Computed values

At the HSE06 hybrid DFT level, pyrochlore lanthanum stannate shows a computed E_g of 4.5 eV. Experiment gives La2Sn2O7 (Fd-3m) a band gap of 4.3 eV (pyrochlore).
At the GGA-PBEsol level, Ta3NbFe4Co4Ga4 (P-43m, no. 215) (at 2 GPa) shows a magnetic moment per atom of 0.3 Bohr magnetons per atom.
At the GGA-PBEsol level, ReRh5Ni2 (I4/mmm, no. 139) shows an enthalpy of formation of 0.0 eV per atom.
According to r2SCAN+D3(BJ), GaSBr (Amm2, no. 38) has an effective mass of electrons of 0.29 mₑ.